Simulation summary

Within PET-OMat-S (machine-learned potential), rhombohedral Al$_{5}$N$_{2}$P$_{2}$Sb (R3m, rhombohedral) is found to have a volume of 18 Å³/atom.